DFT results

crystal, symmetry, case, measured, method, remark, result
beta-HgS, F-43m, "(110) surface, 8.3 Å film", -, DFT-PBE, -, CBM depth below vacuum 4.77 eV
beta-Si3N4, P63/m, "(0001) surface, 7.3 Å film", -, HSE06@PBE, -, ionisation energy 6.69 eV
ordered Ga0.5Al0.5P, No. 156, "neutral P vacancy (VP) (next to 1 Al and 3 Ga), 36-atom simulation cell", -, DFT-r2SCAN, doubtful, total magnetic moment per cell 0.500 μ_B; largest on-site spin moment 0.036 μ_B
SnBiSbTe4, No. 160, -, -, rev-vdW-DF2, -, cell volume per atom 33.4 Å³ per atom
ScP, P63/mmc, "(11-20) surface, 5.5 Å film", -, DFT-PBEsol, -, nearest-neighbor distance averaged over all atoms 2.524 Å; extent of the slab's atomic coordinates along the surface normal 3.805 Å; min. internuclear distance 2.501 Å
K2NiF4-type Sr2VO4, -, "(001) slab, 19.1 Å slab", -, DFT-PBE, -, net magnetization 0.12 μ_B/atom
Mg3PSb, No. 67, -, -, DFT-PBEsol, -, formation energy per atom -0.36 eV atom⁻¹
In2Ga3As4Sb, No. 160, "(11-20) slab, 8.4 Å slab", -, DFT-PBEsol, -, surface energy σ 0.53 J m⁻²
Bi4Sb2Te6S3, -, ultrathin sheet, -, DFT-PBEsol, -, ionisation energy 5.32 eV
4H-carborundum, No. 186, "neutral antisite C on the Si sublattice (CSi) (site 2 of 2), 32-atom simulation cell", "undoped SiC (4H, P63mc): band gap = 3.27 eV", DFT-HSE06, -, calculated largest eigenvalue gap in the neighborhood of the Fermi level 2.395 eV; calculated ε(lowest unoccupied) − ε(highest occupied) 2.395 eV
monoclinic ZrO2, P21/c, "(010) surface, 7.8 Å film", ZrO2 (phase not stated): electron affinity = 2.5 eV, DFT-PBE, -, CBM depth below vacuum 1.62 eV
ScZnAlO4, No. 160, "(11-20) slab, 4.9 Å slab", -, DFT-PBEsol, -, calculated direct band gap 2.469 eV
CoPdGe, No. 129, "(100) slab, 5.4 Å slab", -, DFT-r2SCAN, doubtful: it includes the strain energy of another functional's geometry, surface energy σ 1.56 J m⁻²
CdMg3Zn2O6, No. 1, -, -, MACE-MPA-0 (machine-learned potential), -, formation energy per atom -2.09 eV atom⁻¹
α-PbO2-type germanium(IV) oxide, No. 60, "N atom occupying an O lattice site (NO), substituted fraction x = 1/16", -, mBJ, -, total magnetic moment per cell 1 μ_B; largest on-site spin moment 0.663 μ_B
CoCuSi4, R-3m, -, -, PET-OMat-S (machine-learned potential), -, elastic constant C44 41.86 GPa; Poisson's ratio νH in the Hill approximation 0.368; vL (polycrystal) 6.196 km/s; polycrystalline transverse sound velocity 2.829 km/s; elastic-constant Debye temperature TD 397.1 K